Computed values

## diffusion of the Al self-interstitial along the metastable form of the coincidence interface of NiAl(110) with N-terminated wurtzite AlN(000-1), 8:11 supercell match, relative rotation 12.4°, with the strain (3.7% and -2.7%) applied to AlN
RPBE results
remark: the same calculation in r2SCAN missed its lab check; an idealized interface; the defect's lowest form includes an antisite, and might come apart; a path might leave an antisite behind; may depend on the cell's width; the clean interface may be only metastable
migration barrier (along [001]): 2.75 eV
migration barrier in the easiest direction minus the bulk's: 1.13 eV
migration barrier in the easiest direction minus the bulk's, plus the segregation energy: -3.95 eV

## alpha-alumina (#167), interstitial F (F_i) diffusion, path: the lowest for long-range travel, charge -1
DFT (r2SCAN) results
remark: not checked against measurements
migration barrier: 2.39 eV
migration volume (positive if pressure raises the barrier): 3.2 Å³
slope of the migration barrier with tensile biaxial strain in the (001) plane: -43 meV/%
slope of the migration barrier with tensile strain under uniaxial stress along [100] (minimum over orientations): -16 meV/%
slope of the migration barrier with tensile strain under uniaxial stress along [100] (maximum over orientations): -15 meV/%

## diffusion of the Al interstitial or interstitialcy along the Σ5 (310)[001] symmetric tilt grain boundary in diamond-cubic Si, charge +1
DFT (r2SCAN) results
remark: not checked against measurements; no finite-size charge correction; not relaxed in its magnetic state
migration barrier (along [1-30]): 0.81 eV
migration barrier in the easiest direction minus the bulk's: -0.71 eV

## rock-salt TiN (Fm-3m), F migration by the interstitial mechanism, path: the lowest for long-range travel
DFT (PBEsol) results
remark: not checked against measurements
migration barrier: 1.16 eV
migration volume (positive if pressure raises the barrier): 2.1 Å³
slope of the migration barrier with tensile biaxial strain in the (001) plane (minimum over orientations): -371 meV/%
slope of the migration barrier with tensile biaxial strain in the (001) plane (maximum over orientations): 90 meV/%
slope of the migration barrier with tensile strain under uniaxial stress along [100] (minimum over orientations): -155 meV/%
slope of the migration barrier with tensile strain under uniaxial stress along [100] (maximum over orientations): 229 meV/%

## Ta (Im-3m), Co migration by the vacancy mechanism, on Ta's site, paired with a vacancy of Ta
PBEsol on r²SCAN geometries results
remark: not checked against measurements
migration barrier (in all three dimensions): 1.57 eV
top of the highest hop in which the guest moves (above the lowest guest-vacancy pair): 1.57 eV
solute-vacancy binding energy (positive if they attract): 0.39 eV

## the Si adatom on Ir/Si-terminated MnP-type IrSi(010), ideal cut
RPBE results
remark: the same calculation in r2SCAN missed its lab check on pure metals' adatoms; the perfect crystal would probably distort at 0 K; this ideal face wouldn't be stable in equilibrium; the crystal distorts easily, so it may depend on the cell
migration barrier (along [100]): 0.63 eV
migration barrier (across [100]): 0.89 eV

## alpha-quartz germanium dioxide (#152), diffusion of O-site N via O vacancies, path: the lowest for long-range travel, charge -1
DFT (r2SCAN) results
remark: not checked against measurements
migration barrier: 3.34 eV

## m-hafnium oxide, interstitial S (S_i) diffusion, path: the lowest for long-range travel within one plane, charge +2
DFT (PBEsol) results
remark: not checked against measurements
migration barrier: 2.62 eV

## the Si adatom on Pd/Si-terminated Fe2P-type Pd2Si(0001), ideal cut, lowest-energy termination
DFT (r2SCAN) results
remark: this method missed its lab check on pure metals' adatoms; the crystal distorts easily, so it may depend on the cell
migration barrier: 1.03 eV
activation energy of diffusion, formation plus migration (stoichiometric crystal at 300 °C): 1.62 eV

## V_Ni at the Al-terminated (111) surface of CsCl-type NiAl, most stable bulk-truncated termination
DFT (r2SCAN) results
remark: this method missed its lab check on pure metals' adatoms; this ideal face wouldn't be stable in equilibrium
migration barrier: 2.00 eV
activation energy of diffusion, formation plus migration (stoichiometric crystal at 300 °C): 3.08 eV

## TiAlN2 (I41/amd), Ni migration by the vacancy mechanism, an ordered alloy, on N's site, paired with a vacancy of N
DFT (r2SCAN) results
remark: not checked against measurements; activation energies built on it missed their lab check
migration barrier (in all three dimensions): 3.69 eV
top of the highest hop in which the guest moves (above the lowest guest-vacancy pair): 1.36 eV

## TaSi2 (P6222), Ru migration by the vacancy mechanism, on Ta's site, paired with a vacancy of Ta
RPBE on r²SCAN geometries results
remark: not checked against measurements; an upper bound; activation energies built on it missed their lab check
migration barrier (along [001]): 5.54 eV
upper bound on the migration barrier (in all three dimensions): 5.71 eV
top of the highest hop in which the guest moves (above the lowest guest-vacancy pair): 3.94 eV

## the Al vacancy on Al-terminated Os2Al3-type Ru2Al3(001), ideal cut, lowest-energy termination
RPBE results
remark: the same calculation in r2SCAN missed its lab check on pure metals' adatoms; uses lower magnetic states in which it wasn't relaxed
migration barrier: 1.33 eV
activation energy of diffusion, formation plus migration (stoichiometric crystal at 300 °C): 2.87 eV

## copper dialuminide (CuAl2) (#140), vacancy-assisted Ge migration, replacing aluminum, with an aluminum-site vacancy as its partner
optB86b-vdW on r²SCAN geometries results
remark: not checked against measurements; activation energies built on it missed their lab check
migration barrier (along [001]): 0.61 eV
upper bound on the migration barrier (within the (110) plane): 0.68 eV
upper bound on the migration barrier (in all three dimensions): 0.95 eV
top of the highest hop in which the guest moves (above the lowest guest-vacancy pair): 0.61 eV

## diffusion of the Ni self-interstitial along the (101) twin boundary in MnP-type NiSi
DFT (PBEsol) results
remark: not checked against measurements
migration barrier (along [010]): 0.22 eV

## Mo2N (I41/amd), Cu migration by the interstitial mechanism
HSE06 on r²SCAN geometries results
remark: not checked against measurements; the host's order may not be its lowest; the perfect host can distort, which makes this less sure; a lower, rearranged form of the interstitial may be missing; a hybrid on so coarse a k-mesh is unreliable in a metal
migration barrier (in all three dimensions): 2.21 eV